Computed values

| Formula | Space group | Case | Functional | Result |
|---|---|---|---|---|
| C16H8F6O6S2 | P-1 | at 1.5 GPa | GW (G0W0 from PBE) | computed electronic band gap 3.66 eV |
| PbHg2ZnTe4 (lead mercury zinc telluride) | #160 | - | r2SCAN | computed lowest direct band-gap energy E_dir 0.499 eV |
| intermetallic ScTiRuIn | #99 | - | PET-MAD-S 1.6 (machine-learned potential) | elastic tensor component C44 53.30 GPa; Poisson's ratio (Voigt–Reuss–Hill average) 0.269; polycrystalline longitudinal sound velocity 4.690 km/s; shear sound speed (polycrystalline) 2.636 km/s; Debye characteristic temperature from elastic data 330.8 K |
| Sn2GePb | #187 | +0.8% biaxial strain in the (10-10) plane | HSE06 | computed electronic band gap 0.00 eV |